Calculated properties

| Formula | Symmetry | Case | Method | Remark | Silver-107 anisotropic hyperfine interaction parameter b (with A∥ = a + 2b) [MHz] |
|---|---|---|---|---|---|
| zincblende SiGe | F-43m | substitutional silver impurity at the silicon site (AgSi), an ordered alloy, charge -1, spin 1, about C3v symmetry, nucleus: Ag with 4 Ge at 2.44 to 2.51 Å, part of the defect and with the most spin | r²SCAN on HSE06 geometries | transition-metal guests' couplings missed their lab check; the ground state is unsure; the orbital term is left out, and may be large | 7.05 |